First-principles data

ScRhTe [F-43m], light: 520, lifetime: 1, gap: G0W0, bands: semilocal
functional: AMSET (on r²SCAN's bands)
electron mobility μn in the solar cell: 178.3 cm2/V·s
μh in the photovoltaic cell: 300.5 cm2/V·s

CrMoS4 [P-6m2]
functional: r²SCAN+rVV10
net spin moment: 0.00 μ_B/atom